Calculated properties

In2SnBi2 in C2/m | r²SCAN+rVV10 | shear modulus: 8 GPa | Young's modulus: 22 GPa
KSbO3-type Bi₃Ir₃O₁₁ | r2SCAN | energy of formation: -1.1 eV per atom
trigonal NaCu₃Sb₂ in #164, (011̄1) facet | r2SCAN | surface energy: 0.6 J/m²
orthorhombic Sc₄As₃S in #65 | r²SCAN+rVV10 | elongation of the equilibrium shape: 1.05 | flatness of the equilibrium shape: 1.001 | mean surface energy of the equilibrium shape: 0.87 J/m² | formation energy of a 5 nm particle: -1.615 eV per atom | sphericity of the equilibrium shape: 0.81
rhombohedral GaTaO₃ in #148 | r²SCAN+rVV10 | density: 6.28 g/cm³ | energy above competing phases: 211 meV/atom | cohesive energy: 6.30 eV/atom
SnI4 in P21/c | r²SCAN+rVV10 | energy of formation: -0.4 eV per atom [observed: SnI4 (Pa-3): formation enthalpy -214.3 kJ/mol (298 K)]
monoclinic P₄S₆ in #14 | G0W0@r²SCAN | calculated least direct gap by G0W0 with spin-orbit coupling: 3.74 eV | calculated excess of the least direct gap over the band gap by G0W0 with spin-orbit coupling: 0.12 eV
rhombohedral ordered Ga₀.₅Al₁.₅O₃ in #148, Na interstitial defect | r²SCAN, against HSE06's band edges | defect's donor level, below the conduction-band bottom: 0.85 eV | defect's deepest level, from the nearer band edge: 0.85 eV